{"compound": "NiCr2S4", "space_group": "C2/m", "method": "r²SCAN+rVV10", "conduction-band density of states effective mass [m0]": 1.73, "lightest principal electron mass [m0]": 1.00, "heaviest principal electron mass [m0]": 2.96, "interband spacing to the next-higher band at the electron band edge [eV]": 0.34, "hole density-of-states effective mass [m0]": 1.86, "minimum eigenvalue of the hole effective-mass tensor [m0]": 0.60}
{"compound": "TaSbO4", "space_group": "C2/c", "method": "r²SCAN", "conduction-band density of states effective mass [m0]": 0.87, "lightest principal electron mass [m0]": 0.34, "heaviest principal electron mass [m0]": 5.82, "interband spacing to the next-higher band at the electron band edge [eV]": 0.84, "hole density-of-states effective mass [m0]": 0.94, "minimum eigenvalue of the hole effective-mass tensor [m0]": 0.32}
{"compound": "beta-Si3N4", "method": "r²SCAN", "conduction-band density of states effective mass [m0]": 0.77, "lightest principal electron mass [m0]": 0.22, "heaviest principal electron mass [m0]": 1.48, "interband spacing to the next-higher band at the electron band edge [eV]": 0.25, "hole density-of-states effective mass [m0]": 1.76, "minimum eigenvalue of the hole effective-mass tensor [m0]": 0.91, "expt.": "Si3N4 (amorphous): electron mass = 0.5 m_e (film, approximate value)"}
{"compound": "3R-ZrCl2", "method": "r²SCAN", "conduction-band density of states effective mass [m0]": 2.75, "lightest principal electron mass [m0]": 0.82, "heaviest principal electron mass [m0]": 0.94, "interband spacing to the next-higher band at the electron band edge [eV]": 1.06, "hole density-of-states effective mass [m0]": 3.33, "minimum eigenvalue of the hole effective-mass tensor [m0]": 0.47}